Q: What does r²SCAN give for Al1 Ru7 (space group Fm-3m) ([110]–[001] shear strain: +6.75%)?
A: The mean NN distance is 2.618 Å, the shortest Ru–neighbor distance in the first coordination shell is 2.618 Å and the maximum first-shell Ru–neighbour separation r_max is 2.746 Å.

Task: estimate the SevenNet-0 (machine-learned potential) result for Al1 Ba6 Bi1 Sb1 (space group P-6) (remark: doubtful: it relaxed to a cell whose proportions differ from the given one's by over 8%).
Answer: lowest zone-center optical phonon frequency (negative if imaginary) 33.93 cm-1

Q: What does GGA-PBEsol give for O3 Rb1 Sn2 Tl1 (space group R-3m) (fixed CsRbSn₂O₃ cell)?
A: The onset energy of strong light absorption (abs. coeff. 10/μm) is 1.617 eV, the reflectance R at λ = 589 nm is 30.84 %, the n(589 nm) is 2.607, the extinction coefficient κ (λ = 589 nm) is 1.438, the n(193 nm) is 1.502 and the extinction coefficient κ (λ = 193 nm) is 1.156.

Q: What does LDA give for In1 Sc1 Se2 (space group P-3m1)?
A: The atomic volume is 23.6 Å³ per atom.

Q: What does AM05 give for Pb2HfSnO6 (space group Fm-3m) (remark: doubtful)?
A: The harmonic mean of the directional hole effective masses is 1.532 mₑ.

Task: estimate the GGA-PBEsol result for Au4Cu3Hg (space group I4/mmm) (remark: doubtful).
Answer: a-axis lattice constant 3.985 Å

Q: What does r²SCAN give for ordered Sn₀.₅Ge₀.₅S (space group R-3m)?
A: The ΔHf is -0.26 eV per atom.

Task: estimate the LDA+U result for Ca1 Fe1 O6 Te1 (space group P312) (collinear up-up-down state).
Answer: maximum spin magnetic moment on a single atom 3.249 Bohr magnetons